Calculated properties

According to r2SCAN meta-GGA, Ta2MoB6 (P6/mmm) has a shortest B–B distance of 1.76 Å, a Mo–B nearest-neighbor distance of 2.43 Å and a Ta–B nearest-neighbor distance of 2.43 Å. At the r2SCAN meta-GGA level, HfRh2Pt8 (C2/m, no. 12) shows a N(EF) including spin-orbit coupling of 1.13 per eV per atom and an E_coh with spin-orbit coupling of 5.65 eV/atom.